Q: What does PBE0-D3(BJ) give for the gas-phase reaction RhF2 → RhF + F?
A: The Rh-F distance to the leaving ligand in the reactant is 1.838 Å, the total Wiberg-Mayer bond order to the leaving ligand is 0.71, the relaxed force constant of the bond that breaks is 419 N/m, the Bader charge on the leaving ligand in the reactant is -0.60 e and the electronic dissociation energy to unrelaxed fragments is 444 kJ/mol.